First-principles data

Q: What does LAK on r²SCAN geometries give for an In atom (bonded to 6 O at 2.11 to 2.43 Å) in a-InGaO (In:Ga = 1:5) (defect-free, melt-quenched sample 6) (remark: such values missed their lab check, which had only other elements; a learned potential made the glass)?
A: The QCC C_Q for In-115 is -152 MHz.

Q: What does r²SCAN+rVV10 give for the band of the Al-O stretch of OH bonded to Al and In (mixed with the symmetric Al-C stretch of CH3 bonded to Al; 2 modes per cell) at the reacting site after the step O-H* + AlMe3 → O-AlMe2* + CH4 on amorphous InGaZnO4 with 6.9 OH per nm² (1.2 nm² cell) (remark: such values missed their lab check in r2SCAN+rVV10; one small patch, and a learned potential made the glass; the product may have lower forms)?
A: The ν̃_harm of the band's lowest-wavenumber component is 517 cm⁻¹, the harmonic wave number of the uppermost mode in the band is 550 cm⁻¹, the ω_harm for an E-field along the surface normal is 546 cm⁻¹ and the IR frequency in the harmonic approximation, with the E-field along the surface is 523 cm⁻¹.

Task: estimate the RPBE on r²SCAN geometries result for Li diffusion by exchange with a vacancy in Ti3SiC2 (P63/mmc) (substituting for Si, as a complex with a vacant Si site) (remark: the same calculation in r2SCAN missed its lab check).
Answer: Ea for diffusion at constant cv 0.86 eV

Task: estimate the HSE06 hybrid DFT result for substitutional vanadium on the Si site complexed with a Si-on-C antisite in 4H-SiC (P63mc) (4H, charge 0, electron spin 1/2, cubic-like (k) C and Si lattice sites, roughly C1 site symmetry).
Answer: total carbon spin population 0.00 electrons, total silicon spin population 0.04 electrons and total vanadium spin population 0.96 electrons

Task: estimate the RPBE//r²SCAN+rVV10 result for the reaction La(acnac)2* + F* + Hacnac(g) → La(acnac)3* + HF(g) (acnac = 4-iminopent-2-en-2-olate) at a top La atom (originally bonded to 9 F) on (0001) facet of LaF3 (surface unit cell of 1.33 nm²) (remark: not checked against measurements; a state may be metastable; crowded by its periodic images).
Answer: ligand-uptake reaction energy 2.53 eV

Task: estimate the HSE06+rVV10 on r²SCAN+rVV10 geometries result for one Re atom on free-standing monolayer 1H-MoS2 with Re in place of one Mo (remark: the same calculation in r2SCAN+rVV10 missed its lab check; a lower state that displaces an atom of the sheet isn't counted).
Answer: binding energy at the most stable site, relative to the free atom (positive = bound) 3.75 eV and energy relative to an adatom on the pristine sheet at its deepest site -2.43 eV

Q: What does r2SCAN meta-GGA give for an additional C atom in a-Ru70Ta30 (in one cell, at the highest saddle of the easiest endless path, with nearby atoms Ru 1.97, Ru 2.05, Ru 2.08, Ta 2.13, Ru 2.15, Ru 2.36 Å away) (remark: a learned potential made the glass; no mode is imaginary here, as the unstable one also moves the host)?
A: The lowest of the three local vibrational mode (LVM) frequencies of C in the frozen host is 202 cm⁻¹, the ν2 of C (fixed host, ν1 ≤ ν2 ≤ ν3) is 532 cm⁻¹ and the highest of the three C vibrational frequencies with host atoms fixed is 682 cm⁻¹.

Task: estimate the r²SCAN+rVV10//rev-vdW-DF2 result for Si3H8* → SiH3SiH2* + SiH3* on Si-terminated Mo3Si(110) with 3.7 PF3 nm⁻² preadsorbed (1.35 nm² surface supercell) (remark: not checked against measurements; the layer rearranges into a higher form than its reference, and a lower one may exist).
Answer: reaction energy with each species adsorbed separately -0.73 eV

Q: What does rev-vdW-DF2 give for the decomposition step of surface-bound cyclic C(CH2CH3)CH2CH2CH2CH2 to cyclic C(CH2CH3)CH2CH2CH2CH plus adsorbed H on Ir(100) (remark: this method missed its lab check)?
A: The activation energy from the adsorbed reactant is 0.20 eV.

Q: What does r2SCAN meta-GGA give for an In atom (bonded to 5 O; 3.80 Å from the defect) at an O vacancy (charge +2; the missing O was bonded to 1 In, 2 Ga and 1 Zn; nearest metals In at 2.2 Å, Ga at 2.3 Å, Ga at 2.3 Å, Zn at 2.4 Å and Ga at 3.2 Å) in amorphous multicomponent oxide with In, Ga and Zn cations in a mole ratio of 1:2:1 (remark: such values missed their lab check, which had only other elements; a learned potential made the glass; includes a lasting rearrangement of the glass)?
A: The QCC C_Q for In-115 is -97 MHz and the asymmetry ηQ of the quadrupole coupling tensor is 0.83.

Q: What does r2SCAN meta-GGA give for Ni on an Al site at the Σ3 (112)[1-10] symmetric tilt grain boundary of L1_2-ordered Al3Sc (substituted for Al where the boundary is most open, one solute atom per 1.64 nm² of grain boundary) (remark: not checked against measurements)?
A: The E_seg vs. substitutional solute in bulk Al3Sc (E_seg < 0: segregation favored) is 0.36 eV.

Q: What does HSE06 on r²SCAN geometries give for an O atom (bonded to 1 Ga and 3 Zn; 3.28 Å from the defect) at an O vacancy (charge +2; the missing O was bonded to 4 Zn; nearest metals Zn at 2.2 Å, Zn at 2.6 Å, Zn at 2.8 Å, Ga at 3.1 Å and Zn at 3.3 Å) in a-GaZnO (Ga:Zn = 1:2) (remark: such values missed their lab check; a learned potential made the glass; includes a lasting rearrangement of the glass; the sign means little, as η is near 1)?
A: The ¹⁷O quadrupole coupling constant (C_Q) is -2.56 MHz.

Q: What does binary-encounter-Bethe (BEB) theory on G0W0 levels//ωB97X-D3(BJ) give for gaseous CoF(CO) (name: carbonylfluorocobalt) (remark: not checked against measurements)?
A: The total electron-impact ionization cross section at 10 eV is 0.0412 Å², the total electron-impact ionization cross section at 12 eV is 0.260 Å², the total electron-impact ionization cross section at 15 eV is 0.878 Å², the total electron-impact ionization cross section at 20 eV is 2.19 Å², the total electron-impact ionization cross section at 30 eV is 4.48 Å² and the total electron-impact ionization cross section at 50 eV is 6.81 Å².

Q: What does LAK on r²SCAN geometries give for an In atom (neighbours O at 2.03, 2.13, 2.19 and 2.22 Å; H at 1.84 Å; nearest metal Zn at 3.12 Å; 1.84 Å from the defect) at an O vacancy holding one H (charge 0; as H on metal; the missing O was bonded to 2 In and 1 Zn; nearest metals Zn at 1.8 Å, In at 2.2 Å, In at 2.3 Å, Zn at 2.9 Å and Ga at 3.5 Å) in amorphous In-Ga-Zn oxide (In:Ga:Zn = 2:1:2) (remark: not checked against measurements; a learned potential made the glass; it may ionize in a larger cell; the isotropic part lacks core polarization; this form is never the stable one in HSE06)?
A: The ¹¹⁵In Fermi contact hyperfine coupling is 729 MHz, the ¹¹⁵In hyperfine coupling tensor principal component (smallest in magnitude) is 705 MHz, the principal value of A(¹¹⁵In) with the second-largest magnitude is 706 MHz and the largest-magnitude principal value of the ¹¹⁵In hyperfine tensor is 775 MHz.

Task: estimate the r²SCAN+rVV10 result for F-substituted a-Al2O3 (initially bare, 5.4 O nm⁻² replaced, 2 F for each) (surface unit cell of 1.11 nm²) (remark: a rebuilt layer, which a real surface needn't reach; one patch of a glass that a learned potential made; the slab may be too thin).
Answer: number of cleaved back bonds in the supercell 3

Task: estimate the harmonic transition-state theory on RPBE//rev-vdW-DF2 result for the reaction Ni(dmap)2* → Ni(dmap)* + dmap* on Ni/Si-terminated NiSi(111) precovered with 10.4 O per nm² (1.54 nm² cell, dmap: 1-dimethylamino-2-propoxide) (remark: the surface itself rearranges; the layer rearranges into a lower form than its reference; an adsorbed state may be short-lived; the layer has a lower arrangement that the search missed; the barrier may be far too high, as the path may not begin at the reactant's lowest pose; counts from the reactant's rearranged layer; the top may be too high, as its layer is in a higher form than the reactant's; may include a further rebuilding of the surface; a lower path may have been missed).
Answer: log10 of the forward rate coefficient in s⁻¹ at 200 °C -7.9, log10 of the forward rate coefficient in s⁻¹ at 300 °C -4.2 and log10 of the forward rate coefficient in s⁻¹ at 400 °C -1.6

Task: estimate the optB88-vdW//rev-vdW-DF2 result for CCC on Al/Cu-terminated θ-CuAl2(101) (remark: the same calculation in rev-vdW-DF2 missed its lab check; the surface itself rearranges).
Answer: ΔEf [CH4(g)/H2(g) reference] 5.67 eV

Task: estimate the B2GP-PLYP-D3(BJ)//ωB97X-D3(BJ) result for gaseous ZrPh(OMe)3 (name: trimethoxo(phenyl)zirconium) (remark: not checked against measurements; the ion is at best metastable).
Answer: AEA -0.24 eV and VDE of the anion 0.71 eV

Task: estimate the PBEsol on HSE06 geometries result for F on O's site next to La on Hf's site in HfSiO4 (I41/amd) (charge -1, spin 1/2, about Cs symmetry, nucleus: Si with 4 O at 1.64 to 1.68 Å, 2.87 Å from the atom with the most spin) (remark: this charge is never the stable one).
Answer: spin density integrated over the atom's Voronoi cell 0.117 electrons

Q: What does harmonic transition-state theory on RPBE//rev-vdW-DF2 give for dissociation of adsorbed SiH2I2 into SiH2I* and I* on Si-terminated NbSi2(10-12) bearing 7.8 CH3O per nm² (1.53 nm² surface supercell) (remark: the surface itself rearranges; the layer rearranges into a higher form than its reference, and a lower one may exist; an adsorbed state may be short-lived; the saddle has no imaginary mode on a rigid slab)?
A: The log10 of the reverse reaction rate per site in s⁻¹ at unit coverages and 300 °C is -11.9.

Q: What does r²SCAN ΔSCF on r²SCAN+rVV10 geometries give for a surface N atom (bonded to 3 Si; 2.0 Å below the adsorbate-free surface's top heavy atom; N-Si 1.73 to 1.75 Å) beside intact adsorbed SiMe3(NMe2) on bare β-Si3N4(10-10) (coverage 0.76 per nm²) (remark: its lab check passed, but had no case like this; a bond of the surface opens)?
A: The EB(N 1s) (adsorbate-free surface E_vac = 0, calibrated to one experimental line) is 402.97 eV, the ΔEB(N 1s) relative to the substrate line is -0.54 eV, the initial-state N 1s chemical shift referenced to the substrate signal is -0.44 eV and the N 1s core-level shift from the substrate line (final-state part only) is -0.10 eV.

Task: estimate the HSE06 ΔSCF on r²SCAN+rVV10 geometries result for a Cl atom (in Cl2Si; bonded to Si, and to Hf of the surface) of the adsorbed product of the step SiCl3* → SiCl2* + Cl* (earlier: Si2Cl6 dissociates at its bond to SiCl3; SiCl3 = trichlorosilyl) on bare (-111) surface of monoclinic HfO2 (surface concentration Γ = 0.76 nm⁻²) (remark: its lab check passed, but had no case like this; the product may have lower forms).
Answer: EB(Cl 2p3/2) (adsorbate-free surface E_vac = 0, calibrated to one experimental line) 205.47 eV

Q: What does r2SCAN meta-GGA give for one extra Ge atom in NbB2 (P6/mmm) (on a B site, having kicked out the B atom)?
A: The μ(Ge) is 0 Bohr magnetons, the trace of the relaxation volume tensor is 22.1 Å^3 and the minimum Ge-B distance is 1.99 angstrom.

Task: estimate the optB88-vdW//rev-vdW-DF2 result for H transfer from adsorbed CH3CH2CH2 to the Si/Ti-terminated C54-TiSi2(131) surface (unit cell with a < b < c) to give CH3CHCH2* and H* (remark: not checked against measurements).
Answer: reaction energy with each species adsorbed separately 0.22 eV